vdW-DF-C09 run on FeRh4Si2 (R-3m), (10-11)-oriented surface, 6.9 Å thick finished: net magnetization = 0.60 Bohr magnetons per atom